{"formula": "La2Rh3CuSn4", "sg": "P-4m2", "xc": "r²SCAN", "average Bader volume of La [Å3]": 22.9, "average Bader volume of Rh [Å3]": 22.9, "average Bader volume of Cu [Å3]": 16.7, "average Bader volume of Sn [Å3]": 21.9}
{"formula": "CsYW2O8", "sg": "P-3m1", "xc": "r2SCAN shifted to the HSE06 gap", "ordinary index n_o at 589 nm (E ⊥ c)": 1.72, "refractive index n_c at 589 nm": 1.76}
{"formula": "Zr6TiBi2", "sg": "P-62m", "xc": "r²SCAN", "mean net atomic charge of Zr from Bader analysis [e]": 0.76, "mean net atomic charge of Ti from Bader analysis [e]": -1.11, "mean net atomic charge of Bi from Bader analysis [e]": -1.71}
{"formula": "MgRuZn2", "sg": "P4/mmm", "xc": "r²SCAN", "interband ε_2 at 3 eV": 13, "interband ε_2 at 5 eV": 10}
{"formula": "Pt2InSb", "sg": "P-6m2", "xc": "r²SCAN", "optical absorption per unit volume of a small spherical particle in water between 400 and 700 nm [μm²/μm³]": 17, "optical absorption per unit volume of a small spherical particle in water between 700 and 1350 nm [μm²/μm³]": 6.6}
{"formula": "Dy2Te4SO14", "sg": "P-1", "xc": "HSE", "remark": "4f levels left out", "calculated band gap [eV]": 4.91}
{"formula": "CsKCuSb", "sg": "Cmcm", "xc": "r2SCAN+rVV10", "average Bader volume of Cs [Å3]": 39.5, "average Bader volume of K [Å3]": 23.2, "average Bader volume of Cu [Å3]": 22.9, "average Bader volume of Sb [Å3]": 53.0}
{"formula": "CsAgMnCl4", "sg": "P21/m", "xc": "r2SCAN+U+rVV10", "volume per atom [A^3/atom]": 28.0}
{"formula": "KBeCrO3", "sg": "P21/m", "xc": "r2SCAN+U", "magnetic moment per atom [Bohr magnetons per atom]": 0.00}
{"formula": "C13H23ClO", "sg": "P21", "xc": "r2SCAN+SOC", "magnitude of the valence-band spin splitting [meV]": 0.00, "CB spin splitting [meV]": 0.00}
{"formula": "Sr2Ag3Au2", "sg": "C2/m", "xc": "r²SCAN", "mean net atomic charge of Sr from Bader analysis [e]": 1.40, "mean net atomic charge of Ag from Bader analysis [e]": -0.32, "mean net atomic charge of Au from Bader analysis [e]": -0.92}
{"formula": "LaPd4CuZn2", "sg": "R-3m", "xc": "r²SCAN", "reflectance at 450 nm [%]": 50, "reflectance at 550 nm [%]": 59, "reflectance at 633 nm [%]": 62, "reflectance at 650 nm [%]": 63}
{"formula": "CoPd6Cu5", "sg": "Immm", "xc": "r²SCAN", "formation energy per atom [eV atom⁻¹]": -0.11}
{"formula": "Cs2KGaAs2", "sg": "Ibam", "xc": "r2SCAN+rVV10", "electron effective mass m_n* (density of states) [mₑ]": 0.19, "conduction band effective density of states N_c at room temperature [cm^-3]": 2e+18, "gap to the next-higher conduction band [eV]": 0.44, "effective mass (holes) [mₑ]": 1.2, "density-of-states mass m_d* for holes [mₑ]": 2.4, "N_v at room temperature [cm^-3]": 9.6e+19}
{"formula": "CdS", "sg": "R3m", "xc": "HSE", "calculated band gap [eV]": 2.18, "observed": "CdS (wurtzite, zincblende): band gap 2.42 eV (300 K, direct)"}
{"formula": "TlNO2", "sg": "P3121", "xc": "r²SCAN", "volume per atom [A^3/atom]": 16.4}
{"formula": "La3RhSn3Ge2", "sg": "P-62m", "xc": "r²SCAN", "average Bader volume of La [Å3]": 23.5, "average Bader volume of Rh [Å3]": 21.8, "average Bader volume of Sn [Å3]": 26.4, "average Bader volume of Ge [Å3]": 27.5}
{"formula": "RbC4O2N2H3S", "sg": "C2/m", "xc": "r²SCAN", "energy spacing of the two uppermost valence bands [eV]": 0.41}
{"formula": "Y2MgNi2", "sg": "Cmmm", "xc": "r²SCAN", "mean net atomic charge of Y from Bader analysis [e]": 1.46, "mean net atomic charge of Mg from Bader analysis [e]": 0.31, "mean net atomic charge of Ni from Bader analysis [e]": -1.61}
{"formula": "SrGa2SiO6", "sg": "C2/c", "xc": "r²SCAN", "m_e* [mₑ]": 0.44}
{"formula": "KPbMnBr5", "sg": "C2/c", "xc": "HSE", "calculated smallest valence-to-conduction band separation at the same k-point [eV]": 4.24, "calculated E_gap with SO coupling [eV]": 3.45}
{"formula": "La4CuO7", "sg": "C2/m", "xc": "r²SCAN", "magnetic transition temperature from mean-field theory (MFT) [K]": 455, "paramagnetic Curie–Weiss temperature [K]": -342, "magnon bandwidth [meV]": 490, "maximum magnon velocity v_max [km s⁻¹]": 300}
{"formula": "Sr2Au3Zn4Ga", "sg": "P-4m2", "xc": "r²SCAN", "calculated band gap [eV]": 0.00}
{"formula": "AsI3F6", "sg": "P-1", "xc": "r2SCAN+rVV10 shifted to the HSE06 gap", "static refractive index n(0)": 1.89, "electronic contribution to the dielectric constant": 3.58, "n at 589 nm": 2.04, "birefringence Δn at long wavelengths": 0.562, "birefringence Δn at 589 nm": 0.793, "direct absorption edge (α = 1 μm⁻¹) [eV]": 2.41}
{"formula": "Y2WO6", "sg": "P212121", "xc": "r²SCAN", "atomisation energy per atom including spin-orbit effects [eV atom⁻¹]": 6.94}
{"formula": "MgNiRhGa", "sg": "F-43m", "xc": "r²SCAN", "ε_1 at 633 nm": -2.1, "optical dielectric constant (imaginary part, 633 nm)": 16}
{"formula": "Mg2Si5N8", "sg": "Cc", "xc": "r²SCAN", "electron effective mass m_n* (density of states) [mₑ]": 0.43, "conduction band effective density of states N_c at room temperature [cm^-3]": 7.2e+18, "gap to the next-higher conduction band [eV]": 1.06, "effective mass (holes) [mₑ]": 2.7, "density-of-states mass m_d* for holes [mₑ]": 5.1, "N_v at room temperature [cm^-3]": 2.9e+20}
{"formula": "Sr2RhPd3Ge4", "sg": "P-4m2", "xc": "r²SCAN", "C11 [GPa]": 137, "C12 [GPa]": 53.7, "C13 [GPa]": 84.6, "C33 [GPa]": 132, "C44 [GPa]": 48.0, "C66 [GPa]": 10.3}
{"formula": "Sc4GaAlN2", "sg": "P-6m2", "xc": "r²SCAN", "reflectance at 450 nm [%]": 45, "reflectance at 550 nm [%]": 49, "reflectance at 633 nm [%]": 45, "reflectance at 650 nm [%]": 45}
{"formula": "Ti6CuSb2", "sg": "P-62m", "xc": "r²SCAN", "formation energy per atom [eV atom⁻¹]": -0.40}
{"formula": "RaLuCuSe3", "sg": "Cmcm", "xc": "r2SCAN+rVV10", "mean net atomic charge of Ra from Bader analysis [e]": 1.49, "mean net atomic charge of Lu from Bader analysis [e]": 1.91, "mean net atomic charge of Cu from Bader analysis [e]": 0.31, "mean net atomic charge of Se from Bader analysis [e]": -1.23}
{"formula": "CsTlFe2Br8", "sg": "P-1", "xc": "r2SCAN+U+rVV10", "volume per atom [A^3/atom]": 36.8}